DFT results

cubic TaPb2ScO6 (Fm-3m) by MACE-MPA-0+D3(BJ) (machine-learned potential) => volume 13.6 Å³/atom